Computed values

## PbMgMnCl6 (space group P-31c)
r²SCAN+U+rVV10 results
dNN(Mg–Cl): 2.50 Å
dNN(Mn–Cl): 2.53 Å
dNN(Pb–Cl): 2.89 Å